With ωB97M-V//ωB97X-D3(BJ), we obtain for the gas-phase dissociation BeO → Be + O (remark: not checked against measurements) a bond dissociation energy (BDE) at 0 K of 4.47 eV. With transition-state theory on HSE06-D3(BJ)//r2SCAN+rVV10 with a ωB97M-V cluster correction, we obtain for the reaction SiHCl3(g) → SiHCl2* + Cl* (dissociative adsorption) at the two atoms of one dimer (bare Si and bare Si) on 2×1-reconstructed Si(001), otherwise H-terminated (lateral cell area of 2.36 nm²) (remark: r2SCAN+rVV10 missed its lab check on barriers) a log rate (base 10, s⁻¹ per free site) with the gas at 1 Torr as the initial state, at 400 °C of 2.7, a log rate (base 10, s⁻¹ per free site) with the gas at 1 Torr as the initial state, at 600 °C of 2.4, a log rate (base 10, s⁻¹ per free site) with the gas at 1 Torr as the initial state, at 800 °C of 2.3, a log rate (base 10, s⁻¹ per free site) with the gas at 1 Torr as the initial state, at 1000 °C of 2.2, a log₁₀ of the first-order rate constant for reaction from the adsorbed state, in s⁻¹, at 400 °C of 10.3 and a log₁₀ of the first-order rate constant for reaction from the adsorbed state, in s⁻¹, at 600 °C of 10.6.